DFT results

SiO₂(101) (α-cristobalite, 4.9 single silanols/nm²), band of the O-H stretch of OH bonded to Ru and Si (one mode per cell) at the reacting site before the step O-Ru(C5H5)* + HCOOH → O-Ru(O2CH)* + CpH (earlier: RuCp2 binds at O-H and loses Cp as CpH), cell area 1.6 nm² / rev-vdW-DF2 / average length of the stretching bonds 0.974 angstrom